{"compound": "Hf₄CN₂", "space_group": "I4/mmm", "method": "PET-MAD-S 1.6 (machine-learned potential)", "remark": "without LO-TO splitting", "highest-frequency Γ mode without LO–TO splitting [1/cm]": 639}
{"compound": "zinc-blende germanium carbide", "method": "DFT-r2SCAN", "volume [A^3/atom]": 12}
{"compound": "LuYSi₂O₇", "space_group": "C2", "method": "DFT-PBEsol", "lattice parameter a [Å]": 6.780, "b-axis length [Å]": 8.851, "cell parameter along the c axis [Å]": 4.726, "calculated density [g/cc]": 5.170, "mean distance to the closest neighbouring atom [Å]": 1.740, "β (conventional cell) [deg]": 101.9}
{"compound": "In3PAsBi", "space_group": "Pm", "method": "DFT-PBE", "lattice parameter a [Å]": 7.776, "b-axis length [Å]": 4.455, "cell parameter along the c axis [Å]": 11.00, "calculated density [g/cc]": 5.747, "mean distance to the closest neighbouring atom [Å]": 2.681, "β (conventional cell) [deg]": 90.34}